Calculated properties

monoclinic HfO2 (space group P21/c), Ti on Hf's site next to Zr on Hf's site, charge -2, spin 1, about C1 symmetry, nucleus: O with 1 Zr at 1.96 Å, 1 Hf at 2.05 Å and 1 Ti at 2.14 Å, 2.14 Å from the atom with the most spin
functional: DFT-HSE06
atomic p spin population ρp (PAW sphere): -0.004 electrons

w-AlN, magnesium–carbon defect pair (Mg_Al–C_N), charge +1, spin 1/2, about C1 symmetry, nucleus: N with 1 C at 1.59 Å and 3 Al at 1.83 to 1.99 Å, 1.59 Å from the atom with the most spin
functional: DFT-HSE06
remark: this charge is never the stable one
atomic p spin population ρp (PAW sphere): 0.051 electrons